| Compound | Space group | Case | Functional | Volume [Å³ per atom] |
|---|---|---|---|---|
| monoclinic Cl2F4Rb2Ti | C2/m | - | DFT-LDA | 19.0 |
| orthorhombic Rh5Ti | Cmmm | uniaxially strained by -1% along [001] | HISS | 13.5 |
| cubic Pd3Rh | Pm-3m | - | DFT (PBEsol) | 14.3 |
| tetragonal CoMnRhTa | I-4m2 | - | DFT (PBEsol) | 13.0 |
| Ga2AlAsSb2 | P3m1 | +0.75% uniaxial strain along [0001] | DFT (PBEsol) | 26.9 |
| PF3 | Ama2 | - | r2SCAN+D3(BJ) | 17.3 |
| cubic AlO4V | Fd-3m | - | HSE06 hybrid DFT | 10.8 |
| triclinic F6HgTl | P-1 | - | r2SCAN+D3(BJ) | 15.4 |